DFT results

Formula  Symmetry  Case  Functional  Near-Fermi-level density of states (DOS, window half-width ≈ 0.2 eV) [states/eV per atom]
Ni₃Ge₄  C2/m, no. 12  (001) surface, film 4.7 angstroms in thickness  HSE06 hybrid DFT  0.483